| Formula | Case | Method | Remark | Result |
|---|---|---|---|---|
| aqueous cleavage of the Si-N bond of SiF-NH at a corner of the cage Si4(NH)6, whose other corners bear H (a cluster model of silicon nitride) by water | +3 explicit H2O, pure H2O, associative | LC-ωPBE-D3(BJ)/SMD//B3LYP-D4 | this method missed its lab check | complexation free energy at 25 °C (reactant complex minus separated reactants) 6.8 kJ/mol; first transition-state Gibbs energy referenced to infinitely separated reactants (silicon–oxygen bond formation and 3 hydrogen transfers, 25 °C) 68.9 kJ/mol; free-energy difference at 25 °C (first intermediate, an adduct, minus separated reactants) -38.8 kJ/mol; G(INT2, adduct) − G(separated reactants) at 25 °C -37.9 kJ/mol; ΔG of TS2 vs. separated reactants (Si–N cleavage, 25 °C) -26.9 kJ/mol; ΔG of the product complex vs. separated reactants (25 °C) -99.0 kJ/mol |
| cleavage by H3PO4 in water of the Si–N bond of a corner Si(OH)-NH unit in the silicon nitride cage cluster Si4(NH)6 with its remaining corners capped by H | plus 3 explicit H2O, etchant conc. 1 M, proceeding associatively | r2SCAN-D4/SMD//B3LYP-D4 | this method missed its lab check | complexation free energy at 25 °C (reactant complex minus separated reactants) -26.8 kJ/mol; Gibbs free energy change at 25 °C from the separated reactants to transition state 1 (Si-O bond-forming step) -10.7 kJ/mol; Gibbs energy of the addition intermediate at 25 °C measured from the isolated reactants -34.6 kJ/mol; ΔG of TS2 vs. separated reactants (Si–N cleavage, 25 °C) -23.5 kJ/mol; ΔG of the product complex vs. separated reactants (25 °C) -136.0 kJ/mol |
| Si-N cleavage reaction in silicon nitride wet etching by aqueous OH⁻ (model cluster Si(NH2)F2-NH2) | plus 3 explicit H2O, etchant conc. 1 M, proceeding associatively | ωB97M-V/SMD//B3LYP-D4 | this method missed its lab check | complexation free energy at 25 °C (reactant complex minus separated reactants) 34.3 kJ/mol; ΔG‡(TS1) vs. separated reactants (Si–O formation + H transfer, 25 °C) 42.3 kJ/mol; free-energy difference at 25 °C (first intermediate, an adduct, minus separated reactants) -37.2 kJ/mol; relative Gibbs energy of TS2 (hydrogen transfer, 25 °C, separated reactants as zero) -14.5 kJ/mol; G(INT2, adduct) − G(separated reactants) at 25 °C -23.3 kJ/mol; relative Gibbs energy of TS3 (Si-N scission and H transfer, 25 °C, separated reactants = 0) -17.2 kJ/mol |
| the aqueous cleavage of the Hf-O bond of Hf(OH)3-OHf(OH)3 (a cluster model of HfO2) by NH3 | 3 further explicit waters, etchant at 1 mol/L, a path on which the metal first binds the new group | ωB97M-V/C-PCM//B3LYP-D4 | this method missed its lab check; includes the metal's uptake of water; the metal may hold too few waters; forms with a further bridge, which can be much lower, were left out | complexation free energy at 25 °C (reactant complex minus separated reactants) -119.7 kJ/mol; Gibbs free energy change at 25 °C from the separated reactants to transition state 1 (Hf-N bond-forming step) -107.1 kJ/mol; G(intermediate) − G(separated reactants) at 25 °C (bond intact, new non-aqua ligand on the metal) -165.1 kJ/mol; ΔG of TS2 vs. separated reactants (Hf–O cleavage, 25 °C) -86.1 kJ/mol; ΔG of the product complex vs. separated reactants (25 °C) -104.5 kJ/mol |
| the aqueous cleavage of the Si-Si bond of SiH3-SiH3 (a cluster model of silicon) by HF with HCl | 3 further explicit waters, etchant at 1 mol/L, its parts already together, direct path with no adduct | r2SCAN-D4/SMD//B3LYP-D4 | this method missed its lab check | complexation free energy at 25 °C (reactant complex minus separated reactants) 32.0 kJ/mol; Gibbs energy of activation Δ‡G at 25 °C referenced to the separated reactants (Si–F bond making, Si–Si bond breaking, 2 hydrogen transfers) 114.3 kJ/mol; ΔG of the product complex vs. separated reactants (25 °C) -53.4 kJ/mol |
| rupture of the Ge–N bond of Ge(OH)3-NHGe(OH)3 (a molecular model of the oxidised surface of germanium nitride) by the OH⁻ anion in water | plus 3 explicit H2O, etchant conc. 1 M, proceeding associatively | ωB97M-V/SMD//B3LYP-D4 | this method missed its lab check | complexation free energy at 25 °C (reactant complex minus separated reactants) -14.0 kJ/mol; ΔG‡(TS1) vs. separated reactants (Ge–O formation + H transfer, 25 °C) 5.6 kJ/mol; free-energy difference at 25 °C (first intermediate, an adduct, minus separated reactants) -18.5 kJ/mol; relative Gibbs energy of TS2 (hydrogen transfer, 25 °C, separated reactants as zero) 10.3 kJ/mol; G(INT2, adduct) − G(separated reactants) at 25 °C -15.6 kJ/mol; relative Gibbs energy of the third transition state (hydrogen transfer, 25 °C, separated reactants = 0) -3.2 kJ/mol |
| aqueous cleavage of the Si-N bond of SiF2-NH in the ring SiF2NH(SiH2NH)2 (a cluster model of silicon nitride) by HF with H3O⁺ | reactants plus 3 explicit H2O, preformed etchant complex conc. 1 M, associative mechanism | ωB97M-V/C-PCM//B3LYP-D4 | this method missed its lab check | complexation free energy at 25 °C (reactant complex minus separated reactants) 28.1 kJ/mol; free-energy difference at 25 °C (first intermediate, an adduct, minus separated reactants) 8.2 kJ/mol; ΔG(TS2, 2 H transfers) vs. separated reactants at 25 °C 21.2 kJ/mol; G(INT2, adduct) − G(separated reactants) at 25 °C -13.6 kJ/mol; Gibbs free energy of TS3 (Si-N bond cleavage) relative to the separated reactants at 25 °C -9.8 kJ/mol; ΔG of the product complex vs. separated reactants (25 °C) -96.7 kJ/mol |
| H3PO4-assisted hydrolysis of the Si–N bond in the silicon nitride cluster model Si(NH2)2F-NH2 in aqueous solution | plus 3 explicit H2O, etchant conc. 1 M, proceeding associatively | ωB97M-V/C-PCM//B3LYP-D4 | this method missed its lab check | complexation free energy at 25 °C (reactant complex minus separated reactants) 12.2 kJ/mol; Gibbs free energy change at 25 °C from the separated reactants to transition state 1 (Si-O bond-forming step) 28.4 kJ/mol; free-energy difference at 25 °C (first intermediate, an adduct, minus separated reactants) 6.3 kJ/mol; G(INT2, adduct) − G(separated reactants) at 25 °C 13.8 kJ/mol; ΔG(TS2, 2 H transfers) vs. separated reactants at 25 °C 16.6 kJ/mol; ΔG(INT3, adduct) vs. separated reactants at 25 °C -60.1 kJ/mol |
| water-induced In–N bond scission in aqueous In(OH)2(H2O)-NH2 (a molecular model of InN) | 3 extra explicit H2O, pure water, hydrolysis reaction | ωB97M-V/C-PCM//B3LYP-D4 | this method missed its lab check; includes the metal's uptake of water; the metal may hold too few waters | complexation free energy at 25 °C (reactant complex minus separated reactants) -14.9 kJ/mol; Gibbs free energy of activation for In–N bond cleavage at 25 °C relative to the separated reactants 28.4 kJ/mol; ΔG of the product complex vs. separated reactants (25 °C) 7.7 kJ/mol |
| reaction in water in which peracetic acid oxidizes the Si–Si bond of Si(SiH3)(OH)2–SiH3 (a molecular model of silicon) | 1 M etchant, +3 explicit H2O, multi-step oxidation | ωB97M-V/C-PCM//B3LYP-D4 | this method missed its lab check | complexation free energy at 25 °C (reactant complex minus separated reactants) 15.1 kJ/mol; first transition-state Gibbs energy referenced to infinitely separated reactants (silicon–oxygen bond formation and 3 hydrogen transfers, 25 °C) 86.0 kJ/mol; Gibbs energy of the addition intermediate at 25 °C measured from the isolated reactants 46.7 kJ/mol; Gibbs energy of the second transition state relative to the separated reactants (2 Si-O bonds form, Si-Si breaks and O-O breaks, 25 °C) 78.1 kJ/mol; ΔG of the product complex vs. separated reactants (25 °C) -534.4 kJ/mol |
| Si-H bond breaking in Si(OH)3-H (etch species: OH⁻, solvent: water) | plus 3 explicit H2O, etchant conc. 1 M, proceeding associatively | PBE0-D3(BJ)/SMD//B3LYP-D4 | this method missed its lab check | complexation free energy at 25 °C (reactant complex minus separated reactants) -9.0 kJ/mol; Gibbs free energy change at 25 °C from the separated reactants to transition state 1 (Si-O bond-forming step) 40.1 kJ/mol; free-energy difference at 25 °C (first intermediate, an adduct, minus separated reactants) 15.4 kJ/mol; ΔG of TS2 vs. separated reactants (Si–H cleavage, 25 °C) 42.2 kJ/mol; G_rel of intermediate 2 after bond scission and attachment of a new group to the center (25 °C, reference: separated reactants) -2.0 kJ/mol; relative Gibbs energy of the third transition state (hydrogen transfer, 25 °C, separated reactants = 0) 1.1 kJ/mol |
| cleavage of the Ge–Si bond by aqueous F⁻ in the Ge(SiH3)2(OH)-SiH3 cluster model of SiGe | plus 3 explicit H2O, etchant conc. 1 M, proceeding associatively | LC-ωPBE-D3(BJ)/SMD//B3LYP-D4 | this method missed its lab check | complexation free energy at 25 °C (reactant complex minus separated reactants) 25.3 kJ/mol; free-energy difference at 25 °C (first intermediate, an adduct, minus separated reactants) 40.5 kJ/mol; ΔG of TS2 vs. separated reactants (Ge–Si cleavage, 25 °C) 160.3 kJ/mol; G_rel of intermediate 2 after bond scission and attachment of a new group to the center (25 °C, reference: separated reactants) 151.4 kJ/mol; relative Gibbs energy of the third transition state (hydrogen transfer, 25 °C, separated reactants = 0) 157.7 kJ/mol; ΔG of the product complex vs. separated reactants (25 °C) 42.7 kJ/mol |
| SiH(SiH3)2-SiH3 + OH⁻ + N(CH3)4⁺ (aqueous Si–Si cleavage, Si cluster model) | reactants plus 3 explicit H2O, preformed etchant complex conc. 1 M, associative mechanism | LC-ωPBE-D3(BJ)/SMD//B3LYP-D4 | this method missed its lab check | complexation free energy at 25 °C (reactant complex minus separated reactants) 26.3 kJ/mol; Gibbs free energy change at 25 °C from the separated reactants to transition state 1 (Si-O bond-forming step) 53.0 kJ/mol; free-energy difference at 25 °C (first intermediate, an adduct, minus separated reactants) 40.8 kJ/mol; G(TS2) − G(separated reactants) for the Si–Si bond-breaking step at 25 °C 72.5 kJ/mol; G_rel of intermediate 2 after bond scission and attachment of a new group to the center (25 °C, reference: separated reactants) 56.9 kJ/mol; ΔG of the product complex vs. separated reactants (25 °C) -45.3 kJ/mol |
| the aqueous cleavage of the Si-O bond of Si(OH)3-OAs(OH)2 (a cluster model of arsenic-doped oxide) by water (helped by H3PO4) | 3 further explicit waters, etchant at 1 mol/L, associative path | PBE0-D3(BJ)/SMD//B3LYP-D4 | this method missed its lab check | complexation free energy at 25 °C (reactant complex minus separated reactants) 13.9 kJ/mol; free-energy difference at 25 °C (first intermediate, an adduct, minus separated reactants) 53.9 kJ/mol; relative Gibbs energy of TS2 (hydrogen transfer, 25 °C, separated reactants as zero) 66.8 kJ/mol; G(INT2, adduct) − G(separated reactants) at 25 °C 68.1 kJ/mol; G(TS3) − G(separated reactants) at 25 °C for Si–O bond breaking with 2 H transfers 68.4 kJ/mol; ΔG of the product complex vs. separated reactants (25 °C) 14.2 kJ/mol |
| water-induced In–O bond scission in aqueous In(OH)2(H2O)-OIn(OH)2(H2O) (a molecular model of In2O3) | 3 extra explicit H2O, pure water, hydrolysis reaction | PBE0-D3(BJ)/SMD//B3LYP-D4 | this method missed its lab check; includes the metal's uptake of water; the metal may hold too few waters; forms with a further bridge, which can be much lower, were left out | complexation free energy at 25 °C (reactant complex minus separated reactants) -34.3 kJ/mol; Gibbs free energy of activation for In–O bond cleavage at 25 °C relative to the separated reactants 0.0 kJ/mol; ΔG of the product complex vs. separated reactants (25 °C) -6.0 kJ/mol |
| aqueous cleavage of the Si-N bond of Si(OPO(OH)2)(OH)2-NHSiH3 (a cluster model of nitride in phosphoric acid) by HF2⁻ | plus 3 explicit H2O, etchant conc. 1 M, proceeding associatively | LC-ωPBE-D3(BJ)/SMD//B3LYP-D4 | this method missed its lab check | complexation free energy at 25 °C (reactant complex minus separated reactants) -22.2 kJ/mol; ΔG‡(TS1) vs. separated reactants (Si–F formation + H transfer, 25 °C) 3.8 kJ/mol; free-energy difference at 25 °C (first intermediate, an adduct, minus separated reactants) -30.2 kJ/mol; ΔG(TS2, 3 H transfers) vs. separated reactants at 25 °C -3.4 kJ/mol; G(INT2, adduct) − G(separated reactants) at 25 °C -47.2 kJ/mol; Gibbs free energy of TS3 (Si-N bond cleavage) relative to the separated reactants at 25 °C -25.2 kJ/mol |